Simulation summary

## MnP-type NiSi (111) twin boundary with S in place of Si, 0.88 solute atoms per nm²
r2SCAN results
remark: not checked against measurements
segregation energy at the most favorable site relative to the corresponding bulk NiSi site, negative if segregating: -0.56 eV